{"formula": "barium lithium orthosilicate (Li2BaSiO4)", "sg": "I-42m", "xc": "rigid-ion Morse (force field)", "elastic constant C44 [GPa]": 28.11, "Poisson's ratio (Hill average)": 0.305, "longitudinal speed of sound in a polycrystal [km/s]": 5.654, "transverse speed of sound in a polycrystal [km/s]": 2.996, "elastic Debye temperature [K]": 431.2}
{"formula": "YScCTe", "sg": "P-3m1", "xc": "PET-MAD-S 1.6 (machine-learned potential)", "elastic constant C44 [GPa]": 75.93, "Poisson's ratio (Hill average)": 0.191, "longitudinal speed of sound in a polycrystal [km/s]": 5.702, "transverse speed of sound in a polycrystal [km/s]": 3.524, "elastic Debye temperature [K]": 424.9}